Calculated properties

r²SCAN run on SnTe3 (space group #129), (001) surface plane, slab thickness = 12.9 Å finished: computed band gap = 0.0 eV
HSE03 run on Hf2Sn3Se10 (space group #12) finished: computed band gap = 0.0 eV
HSE run on Zn2TiSnO6 (space group #146) finished: computed band gap = 4.5 eV
HSE run on Hf2Ti2N3 (space group #12), (001) surface plane, slab thickness = 10.1 Å finished: computed band gap = 0.0 eV
HSE run on MgHg2SSe2 (space group Cmc21), (100) surface, 12.7 Å film finished: computed band gap = 2.0 eV
r²SCAN run on TiCu8 (space group #139), (110) surface plane, slab thickness = 10.9 Å finished: computed band gap = 0.0 eV
HSE run on MoSi2-type OsAl2, (101) surface plane, slab thickness = 8.9 Å finished: computed band gap = 0.0 eV
HSE run on Hf2PtPdGe2 (space group Cm) finished: computed band gap = 1.2 eV